DFT results

MgZn2F6 in P-31m, pressure: 8 GPa by DD-RSH-CAM → calculated minimum direct energy gap 12.47 eV
Al4NP3 in Amm2 by GFN1-xTB (tight binding) (remark: without LO-TO splitting) → maximum zone-center phonon frequency (no LO-TO splitting) 434 cm⁻¹
KNaCa2I2Br4 in Amm2 by LDA → calculated minimum direct energy gap 3.163 eV
CsK2Br3 in Immm by SevenNet-l3i5 (machine-learned potential) → E_f -1.85 eV atom⁻¹
Ti5Ag in Cmmm by GGA-PBEsol (remark: doubtful) → electron-phonon coupling constant λ 0.943, electron mean free path λ (300 K) 1.245 nm
LiInO2 in I-42d by r²SCAN → static dielectric constant ε_0 7.8
AcZn2PN4 in I-42m by PET-MAD-S 1.6+D3(BJ) (machine-learned potential) → average volume per atom 12.2 Å³/atom
Au6ZnCu2 in P-1 by LDA (remark: doubtful: it includes the strain energy of another functional's geometry) → ΔE_mix vs. C2/m Au2Cu and C2/m Au2Zn -20.60 meV atom⁻¹